optB88-vdW//rev-vdW-DF2 predicts that the dissociation of adsorbed SiHF into adsorbed SiH and F on Mo(110) (remark: the same calculation in rev-vdW-DF2 missed its lab check) has an activation barrier from the adsorbed reactant of 0.87 eV.

RPBE//rev-vdW-DF2 gives the reaction Ru(dmbd)(CO)3* → Ru(CH3C(CH)C(CH2)CH3)(CO)3* + H* on Ru(0001) precovered with 10.1 H per nm² (1.59 nm² cell, dmbd: 2,3-dimethylbutadiene) (remark: the search may have missed a lower arrangement of the layer) an activation barrier from the adsorbed reactant of 0.66 eV and an energy of the transition state relative to the gas-phase reactant of 0.39 eV.